Task: estimate the DFT-PBE result for WGeSiO6 [P2, no. 3] (uniaxial [001] strain of +1.5%).
Answer: average volume per atom 16.5 Å^3/atom